Computed values

Within DFT-HSE06, monoclinic SbO(PO$_{4}$) (C2/c, #15) is found to have a net magnetic moment of 0.0 μB/atom.
Within r2SCAN+rVV10, rhombohedral Pb$_{3}$Te$_{2}$Br$_{2}$ (R-3m, #166) is found to have a net magnetic moment of 0.0 μB/atom.